Formula	Method	Density ρ [g/cc]	E_hull (compound itself excluded from the hull) [meV atom⁻¹]	Cohesive energy Ec [eV/atom]
cubic double perovskite Ba₂YBiO₆	r2SCAN+rVV10	7.04	7	5.59